First-principles data

CaCu3Si2Ge2O12 [C2/m]; HSE06; ΔHf -1.83 eV/atom
Mn5Si3-type Y5Si3, Ca-for-Y substitution (CaY) (15-fold site), 5% Ca doping; HSE06; DOS near EF (about ±0.4 eV) 0.422 states/eV per atom
NaLiMgTe2 [Cm]; r2SCAN; electron effective mass 0.21 m₀
InGa3BP5(11-20) surface [R3m], t_film = 7.6 Å; HSE06; mean nearest-neighbour distance 2.237 Å; slab thickness between the outermost nuclei 6.862 Å; shortest interatomic distance d_min 1.912 Å
Y2Cu2Ga [Cmmm]; optB88-vdW (remark: doubtful: it includes the strain energy of another functional's geometry); ΔHf -0.44 eV/atom
La5Ag2Zn [I4/mcm], neutral La-on-Ag antisite, 32-atom cell, from the pure elements; LDA (remark: doubtful: it includes the strain energy of another functional's geometry); defect formation energy 0.65 eV
V3NiPt [Cmcm]; r2SCAN (remark: doubtful: the cell and its end members may not have kept one structure); formation energy referenced to the I4/mmm phases of V3Ni2 and V3Pt2 -27.66 meV atom⁻¹
SrTl2O2 [R-3m]; r²SCAN+D4; hole conductivity effective mass (directional harmonic mean) 0.691 m₀